DFT results

compound; case; method; remark; result
hexafluoroacetylacetone (enol) adsorbed on amorphous InGaZnO4 with 6.9 OH per nm²; coverage 0.86 per nm², intact; r²SCAN+rVV10; "one small patch, and a learned potential made the glass; the surface is metastable, as it has a lower form; at best metastable, as a reacted form is lower in r2SCAN+rVV10; a bond of the surface opens"; "energy cost of deforming the surface to its adsorbed geometry 2.76 eV; adsorbate strain energy (distortion/interaction analysis) 2.54 eV; interaction energy of the deformed adsorbate and surface -6.65 eV; nonlocal vdW term of the adsorption energy -0.58 eV"
alpha-quartz silicon(IV) oxide; F–F defect pair (F_i–F_O), charge -1, spin 1/2, about C1 symmetry, nucleus: O with 2 Si at 1.61 to 1.65 Å, 1.65 Å from the atom with the most spin; HSE06; this charge is never the stable one; "isotropic hyperfine interaction with the oxygen-17 nucleus -56.1 MHz; ¹⁷O anisotropic hfi parameter (A∥ − a)/2 -4.15 MHz; CQ(¹⁷O) -5.72 MHz; EFG asymmetry parameter η 0.18; Voronoi spin population of the atom 0.028 electrons; s-projected spin magnetization within the atom's PAW sphere 0.006 electrons"